compound; system; theory; remark; ¹⁷O quadrupolar coupling constant C_Q [MHz]; asymmetry parameter of the nuclear quadrupole interaction
low-density a-InGaZnO4 model with ρ = 4.75 g·cm⁻³; "O atom (of a hydroxyl; neighbours Ga at 1.89 Å (which has 4 O), In at 2.17 Å (5 O); H at 0.977 Å; 0.98 Å from the defect) at interstitial H (charge +1; as a hydroxyl; nearest metals Ga at 2.5 Å, Ga at 2.7 Å, In at 2.8 Å, Ga at 3.3 Å and Ga at 3.9 Å)"; LAK on r2SCAN geometries; "such values missed their lab check; a learned potential made the glass; includes a lasting rearrangement of the glass; the sign means little, as η is near 1"; -5.84; 0.86